When an adsorbed W monomer on Si(100)-(2×1) with one F at each end of every surface dimer (with any surface reaction taken into account) is calculated with r²SCAN+rVV10 (remark: this method missed its lab check; it reacts with the surface, and a lower structure may well be missing), the energy released on adsorbing a free atom from vacuum (positive if exothermic) is 4.60 eV.